Simulation summary

* trigonal Ge₂Sb₂Te₅: r2SCAN+rVV10 shear modulus G 26 GPa, Young's modulus of elasticity 64 GPa
* MgGa₂GeN₄ (No. 121): DFT-r2SCAN ε_∞ (r2SCAN) 5.15
* AuIn₂₄As₇Se₂₄ (No. 1): r2SCAN+rVV10 magnetic moment per atom 0.00 μ_B/atom
* Sc₄Ag₃Zn (No. 123), neutral V_{Sc} defect, Sc-rich: DFT-r2SCAN defect formation energy 1.97 eV
* Mg₂Ta₂O₇ (No. 14): DFT-r2SCAN calculated electronic band gap 4.91 eV
* (1 1 1̄)-oriented Al₃BN₄ surface (No. 8): DFT-r2SCAN surface energy σ 1.91 J/m²
* W₇Mo₂₄Fe (No. 225): DFT-r2SCAN density 12.11 g cm⁻³, decomposition energy ΔE_d (compound minus competing phases) 22 meV per atom, energy of cohesion 6.09 eV/atom, electronic DOS g(E_F) 0.50 per eV per atom
* UZrC₂ (No. 166), Pᵢ defect: DFT-r2SCAN M_tot(host cell + one P atom) − M_tot(host cell) 0.24 μB